Simulation summary

BN in F-43m, Cr on B's site, charge 0, spin 3/2, about C2v symmetry, nucleus: B with 4 N at 1.53 to 1.58 Å, 2.66 Å from the atom with the most spin, mean of 4 alike by HSE06 (remark: the sign means little, as η is near 1) -> e²qQ/h for ¹¹B -0.22 MHz, ηQ 0.92